First-principles data

crystal, symmetry, theory, average volume per atom [Å³/atom]
HfTaS3Se, P3m1, rVV10, 22.0